First-principles data

[r2SCAN+rVV10] Ho2GeCl2 [P-3m1, trigonal], (0001) surface plane: surface energy = 0.1 J/m2
[r²SCAN] ScTi4N5 [Immm, orthorhombic], (010) surface plane: surface energy = 1.4 J/m2
[r²SCAN] Mg3V2O8 [Cmce], (130) surface: surface energy = 0.9 J/m2
[r²SCAN] AgCu2PS4 [Pmn2_1, orthorhombic], (230) surface plane (remark: perhaps lowered by a distortion): surface energy = 0.3 J/m2
[r²SCAN] SrRhZn3 [P4/nmm, tetragonal], (110) surface plane: surface energy = 1.0 J/m2
[r²SCAN] Hf2Ga [I4/mcm, tetragonal], (111) surface plane: surface energy = 2.1 J/m2
[r2SCAN+rVV10] CNS2F5 [P-1, triclinic], (021) surface plane: surface energy = 0.1 J/m2
[r2SCAN+rVV10] Ag2HgSnSe2S2 [C2, monoclinic], (110) surface plane: surface energy = 0.4 J/m2
[r²SCAN] Ti2Pd2Au [Cmcm, orthorhombic], (110) surface plane: surface energy = 1.8 J/m2
[r²SCAN] Ti6PtGa [Pm-3, cubic], (201) surface plane: surface energy = 2.1 J/m2
[r²SCAN] MgAl2GeN4 [Pmn2_1, orthorhombic], (120) surface plane: surface energy = 2.1 J/m2
[r²SCAN] A15 trimolybdenum silicide, (111) surface plane: surface energy = 3.0 J/m2